First-principles data

* tetragonal Ta$_2$Ni$_3$ [P4/nmm, #129], (100) facet, 9.4 Å thick film: DFT-PBEsol WF 4.30 eV
* Sc3CoAu2 [P4/mmm], neutral Au-on-Sc antisite (14-fold site), 24-atom cell: DFT (r2SCAN) density of electronic states g(E) within roughly 0.4 eV on either side of the Fermi level 0.541 states/eV per atom, spin polarisation near the Fermi level 13.38 %, cell spin magnetic moment 2.083 μ_B, largest local magnetic moment (spin contribution) 1.455 μ_B